antiparallel bilayer of InSe with its upper layer shifted 1/6 of the cell's long diagonal from AbbA AccA stacking, sites lettered from the bottom, anions in capitals, AbbA BaaB is at 1/3
functional: r2SCAN+rVV10
remark: not checked against measurements
energy relative to AbbA BaaB stacking: 53.54 meV per unit cell
perpendicular distance between facing atomic planes of neighbouring layers: 3.559 Å

antiparallel bilayer of GaSe-type AlTe on InSe in AbbA CbbC stacking, sites lettered from the bottom, anions in capitals, strained to a common lattice
functional: rev-vdW-DF2
remark: not checked against measurements; sensitive to the choice of valence shells
energy relative to AbbA BaaB stacking: -6.26 meV per unit cell
perpendicular distance between facing atomic planes of neighbouring layers: 3.175 Å